Calculated properties

compound  space group  case  theory  remark  DOS within ~0.4 eV of E<sub>F</sub> [states/eV per atom]
tetragonal V<sub>5</sub>MnSi<sub>2</sub> (vanadium manganese silicide)  P-4m2  point defect As<sub>Si</sub>, 1 in every 8 substituted  GGA-PBEsol  doubtful: the average over energy may be far from the value at the Fermi level itself, and can even change the other way  0.748
trigonal ZrWMo<sub>2</sub>S<sub>8</sub> (zirconium tungsten molybdenum sulfide)  P3m1  neutral point defect V<sub>Mo</sub> (site 1 of 2), 36-atom simulation cell  rVV10  doubtful: the cells may differ in a second way, such as a distortion that only some of them made, so their differences needn't come from the stated change  0.201
hexagonal WMo<sub>4</sub>N<sub>5</sub> (tungsten molybdenum nitride)  P-6m2  neutral point defect V<sub>Mo</sub> (site 1 of 2), 40-atom simulation cell  r2SCAN+SOC  doubtful: the cells may differ in a second way, such as a distortion that only some of them made, so their differences needn't come from the stated change  0.439
tetragonal Zn<sub>4</sub>Ca<sub>2</sub>GeSi<sub>3</sub>  P-4m2  neutral point defect V<sub>Ca</sub>, 30-atom simulation cell  r2SCAN+D3(BJ)  -  0.212